Q: What does DFT-r2SCAN give for a Ga atom (bonded to 4 O; 1.96 Å from the defect) at an O vacancy (charge +2; the missing O was bonded to 2 In, 1 Ga and 1 Zn; nearest metals Ga at 2.0 Å, Zn at 2.0 Å, In at 2.2 Å, In at 2.7 Å and In at 2.8 Å) in InGaZnO4 (amorphous, low density, 5.53 g/cm³) (remark: not checked against measurements; a learned potential made the glass; without the cell's charged background, about 0.2 eV higher per unit of positive charge; with the core hole its sign may differ)?
A: The initial-state Ga 1s core-level binding energy shift relative to the Ga average in the defect-free film is 0.17 eV and the defect-induced initial-state shift in the Ga 1s binding energy of the same atom is -0.04 eV.